{"formula": "orthorhombic Cu₂HgSiS₂Te₂", "sg": "Fmm2", "xc": "DFT (PBEsol)", "atomic volume [Å3/atom]": 23}
{"formula": "trigonal In₂PdAu₃Sn₃", "sg": "P3m1", "xc": "r²SCAN+rVV10", "atomic volume [Å3/atom]": 23}
{"formula": "In4TeSeS2", "sg": "P1", "case": "Cm order with 50% unlike pairs", "xc": "MACE-MPA-0+D3(BJ) (machine-learned potential)", "atomic volume [Å3/atom]": 30}
{"formula": "rhombohedral AlB₃As₄", "sg": "R3m", "case": "ε_[11̄00] = +1%, uniaxial", "xc": "r2SCAN meta-GGA", "atomic volume [Å3/atom]": 16}